Fe₈Co₂Si in #12; HSEsol; net magnetic moment 2.4 μB per atom
InAl3AsSb3 in P1, S substituting for As, 1 in 4; r2SCAN; substitution energy 0.4 eV
tantalum(V) oxide in #65, Rh_Ta, 1-in-12 replacement; r2SCAN; lattice constant a 3.850 Å; lattice constant b 12.96 Å; lattice constant c 3.853 Å; mean distance from the doped site to its 6 nearest neighbours 1.954 Å; change in volume per atom -0.386 %
Mo₃VS₆Se₂ in #8, neutral Vac_Mo (next to 2 S and 4 Se), 24-atom simulation cell, with respect to the elemental phases; r2SCAN (remark: doubtful: it includes the strain energy of another functional's geometry); formation energy 5.5 eV
Mn₂FeWO₆ in #146, neutral Cuᵢ, 40-atom simulation cell, with respect to the elemental phases; PBEsol; formation energy 3.1 eV
TaIr₇ in #225, neutral Hᵢ, 32-atom supercell, Ir-rich conditions; OFR2 (remark: doubtful: it includes the strain energy of another functional's geometry); formation energy 0.8 eV
Sr₂FeNiO₆ in #225; PBEsol (remark: doubtful); spin polarisation near the Fermi level -22.67 %
La₄Ni₈AgAuSb₆ in #121; r2SCAN; density of states within about 0.4 eV of the Fermi level 0.533 states/eV per atom; energy of mixing from La2Ni4AuSb3 and La2Ni4AgSb3 in the P-4m2 structure -0.595 meV/atom
SnSi3 in P3m1; r2SCAN; lattice constant a 4.028 Å; lattice constant c 13.39 Å
Sc₄CPb₂ in #139; N12; computed band gap 0.0 eV
AgCdInS₃ in #8, (0 1 0) face, 8.1 Å thick film; PBEsol; surface energy 0.4 J/m²
InAlN₂ in #25, Cd_In (site 1 of 2), 1-in-12 replacement; HSE06; computed widest gap near the Fermi level 1.022 eV; computed gap between filled and empty levels 0.465 eV; net spin moment of the cell 1 μB; largest spin moment on one atom 0.334 μB [experimental value: Al0.5In0.5N (alloy, wurtzite, P63mc): optical gap = 2.56 eV (film, sputtered on sapphire, degenerate n-type 10^20-10^21 cm-3, Burstein-Moss shifted)]
ScPdGa in #62, (0 0 1) face, 15.0 Å thick film; r2SCAN; density of states within about 0.2 eV of the Fermi level 0.677 states/eV per atom
Ca₂Mg₂Cu in #166, (11-20) face, 7.8 Å thick film; HSE06; work function 3.3 eV
Au₄Ag₃In₂, (001)-oriented film, approximately 8 Å thick, indexed in the unit cell of the ordered structure; LDA (remark: doubtful); density of states within about 0.2 eV of the Fermi level 0.367 states/eV per atom
LaYCu2 in Fm-3m, (110) surface, 7.5 Å film; HSE06; work function 3.0 eV
Sc₄InSnC₂ in #187; PBEsol; density of states within about 0.4 eV of the Fermi level 0.473 states/eV per atom
Tl₂MnSnCl₆ in #148; PBEsol (remark: not the ground state; without LO-TO splitting); highest zone-center phonon frequency 257 cm⁻¹
Co₂ZnSi in #225, (1 1 0) face, 5.9 Å thick film; r2SCAN (remark: doubtful: the average over energy may be far from the value at the Fermi level itself, and can even change the other way); density of states within about 0.2 eV of the Fermi level 0.804 states/eV per atom
CsPdO6I in P312, neutral Kr interstitial, 27-atom cell, from the pure elements; r²SCAN+rVV10 (remark: doubtful: it includes the strain energy of another functional's geometry); formation energy 0.8 eV
NiPdAl₂Pb₂ in #115; r2SCAN; density of states within about 0.4 eV of the Fermi level 0.316 states/eV per atom; energy of mixing from NiAlPb and PdAlPb in the F-43m structure 1.860 meV/atom
ScZn2Ga2 in I4/mmm; MACE-MPA-0 (machine-learned potential); lowest optical phonon at the zone centre (negative if imaginary) 64.35 cm⁻¹
MgMnSn in #129, Zn_Mg, 1-in-8 replacement; GAM (remark: doubtful: it includes the strain energy of another functional's geometry); substitution energy 0.1 eV
Ba₄SrCa₃Te₈ in #166; r²SCAN+rVV10 (remark: doubtful: the result may have an error that comes from the set-up or the analysis); mean electron effective mass 0.38 electron masses